Simulation summary

1. InAl7N8 (Cm), vanadium (V, which isn't a vacancy) on Al's site, an ordered alloy, on the 4b site with 4 N neighbours at a mean 1.90 Å: DD-RSH-CAM (remark: this method missed its lab check on levels) zero phonon line (electron capture at charge +1) 3.05 eV, relaxation energy (electron capture at charge +1) 0.87 eV, mean phonon energy (electron capture at charge +1) 94 meV, lower bound on the Huang Rhys factor (electron capture at charge +1) 9.3, classical barrier to nonradiative capture (electron capture at charge +1) 1.36 eV, emission peak if radiative (electron capture at charge +1) 2.18 eV
2. hexagonal La2O3 (P-3m1, No. 164), substitutional N impurity at the O site next to a substitutional N impurity at the O site, charge +1, spin 1/2, on the O site with 6 La at a mean 2.73 Å and the O site with 4 La at a mean 2.39 Å, about Cs symmetry, nucleus: N with 1 N at 1.36 Å and 3 La at 2.34 to 2.50 Å, part of the defect, 1.36 Å from the atom with the most spin: r²SCAN on HSE06 geometries (remark: this charge is never the stable one; in a test radical the isotropic part was over 25% off the all-electron value) isotropic ¹⁴N hyperfine coupling a 18.9 MHz, axial ¹⁴N hyperfine coupling b (A∥ = a + 2b) 18.3 MHz